DFT results

ωB97M-V/SMD//B3LYP-D4 predicts that the aqueous cleavage of the Si-Si bond of Si(NH2)3-SiH3 (a cluster model of silicon-rich nitride) by F⁻ (with 3 extra explicit water molecules and 1 M etchant, via an associative route) (remark: this method missed its lab check) has an electronic energy of the reactant complex relative to the separated reactants of -43.8 kJ/mol, an electronic energy of the first transition state relative to the separated reactants (Si-F forms) of -17.5 kJ/mol, an electronic energy of the first intermediate relative to the separated reactants (adduct) of -40.5 kJ/mol, an electronic energy of the second transition state relative to the separated reactants (Si-Si breaks) of -10.6 kJ/mol, an electronic energy of the second intermediate relative to the separated reactants (with the bond broken and a new group on the center) of -42.9 kJ/mol and an electronic energy of the third transition state relative to the separated reactants (H transfer) of -6.4 kJ/mol. ωB97M-V/SMD//B3LYP-D4 predicts that the aqueous hydrolysis of the germanium model compound GeH2(GeH3)-GeH3 at the Ge-Ge bond (2 additional explicit water molecules, pure water, direct pathway without an adduct) (remark: this method missed its lab check) has an electronic energy of the reactant complex relative to the separated reactants of -22.1 kJ/mol, an electronic energy of the first transition state relative to the separated reactants (Ge-O forms, Ge-Ge breaks and H transfer) of 140.8 kJ/mol, an electronic energy of the intermediate relative to the separated reactants (with the bond broken and a new group on the center) of 124.8 kJ/mol, an electronic energy of the second transition state relative to the separated reactants (2 H transfers) of 129.5 kJ/mol and an electronic energy of the product complex relative to the separated reactants of 1.4 kJ/mol. ωB97M-V/SMD//B3LYP-D4 gives the aqueous cleavage of the Si-N bond of Si(NH2)3-NH2 (a cluster model of silicon nitride) by OH⁻ (4 further explicit waters, etchant at 1 mol/L, associative path) (remark: this method missed its lab check) an electronic energy of the reactant complex relative to the separated reactants of -40.6 kJ/mol, an electronic energy of the first transition state relative to the separated reactants (Si-O forms) of -4.0 kJ/mol, an electronic energy of the first intermediate relative to the separated reactants (adduct) of -44.4 kJ/mol, an electronic energy of the second transition state relative to the separated reactants (H transfer) of -37.8 kJ/mol, an electronic energy of the second intermediate relative to the separated reactants (adduct) of -61.4 kJ/mol and an electronic energy of the third transition state relative to the separated reactants (Si-N breaks) of -48.5 kJ/mol. ωB97M-V/SMD//B3LYP-D4 gives the aqueous-phase peracetic acid oxidation of the Si-Ge bond in a Si(GeH3)(SiH3)(OH)-GeH3 cluster representing SiGe (extra explicit H2O: 3, etchant: 1 mol/L, reaction type: multistep oxidation) (remark: this method missed its lab check) an electronic energy of the reactant complex relative to the separated reactants of -41.7 kJ/mol, an electronic energy of the first transition state relative to the separated reactants (Si-O forms and 2 H transfers) of 16.8 kJ/mol, an electronic energy of the intermediate relative to the separated reactants (adduct) of 8.8 kJ/mol and an electronic energy of the second transition state relative to the separated reactants (Ge-O forms, Si-Ge breaks and O-O breaks) of 23.8 kJ/mol. ωB97M-V/SMD//B3LYP-D4 gives H3PO4-assisted hydrolysis of the Ge-H bond in GeH2(SiH3)-H, a SiGe cluster model, in water (1 M etchant, +3 explicit H2O, direct reaction, no adduct formed) (remark: this method missed its lab check) an electronic energy of the reactant complex relative to the separated reactants of -24.2 kJ/mol, an electronic energy of the transition state relative to the separated reactants (Ge-O forms, Ge-H breaks and 2 H transfers) of 103.6 kJ/mol and an electronic energy of the product complex relative to the separated reactants of -0.9 kJ/mol. ωB97M-V/SMD//B3LYP-D4 predicts that the cleavage of the Si-H bond of SiH2(CH3)-H (a cluster model of hydrogen-rich SiC or SiCO) by OH⁻ in aqueous solution (with 3 extra explicit water molecules and 1 M etchant, via an associative route) (remark: this method missed its lab check) has an electronic energy of the reactant complex relative to the separated reactants of -15.4 kJ/mol, an electronic energy of the first transition state relative to the separated reactants (Si-O forms) of -3.5 kJ/mol, an electronic energy of the first intermediate relative to the separated reactants (adduct) of -15.2 kJ/mol, an electronic energy of the second transition state relative to the separated reactants (Si-H breaks) of 15.0 kJ/mol, an electronic energy of the second intermediate relative to the separated reactants (with the bond broken and a new group on the center) of -12.7 kJ/mol and an electronic energy of the third transition state relative to the separated reactants (H transfer) of -2.2 kJ/mol. ωB97M-V/SMD//B3LYP-D4 gives attack by H2O2, with retention of its O–O bond, that ruptures the Zr–O bond of a Zr(OH)2F-OZr(OH)3 cluster representing ZrO2 in aqueous medium (3 additional explicit waters, etchant concentration 1 mol/L, via initial coordination of the entering group to the metal) (remark: this method missed its lab check; includes the metal's uptake of water; the metal may hold too few waters; forms with a further bridge, which can be much lower, were left out) an electronic energy of the reactant complex relative to the separated reactants of -142.9 kJ/mol, an electronic energy of the first transition state relative to the separated reactants (Zr-O forms) of -135.0 kJ/mol, an electronic energy of the first intermediate relative to the separated reactants (with the bond whole and a new group other than water on the metal) of -154.7 kJ/mol, an electronic energy of the second transition state relative to the separated reactants (H transfer) of -141.0 kJ/mol and an electronic energy of the third transition state relative to the separated reactants (H transfer) of -169.0 kJ/mol. ωB97M-V/SMD//B3LYP-D4 gives the aqueous oxidation of the Si-H bond of Si(SiH3)3-H (a cluster model of silicon) by HO2⁻ (no further explicit waters, etchant at 1 mol/L, multistep oxidation) (remark: this method missed its lab check; with so few waters the separated reactants lie too high, so the etchant seems too reactive) an electronic energy of the reactant complex relative to the separated reactants of -11.1 kJ/mol, an electronic energy of the intermediate relative to the separated reactants (adduct) of -49.4 kJ/mol and an electronic energy of the product complex relative to the separated reactants of -464.2 kJ/mol.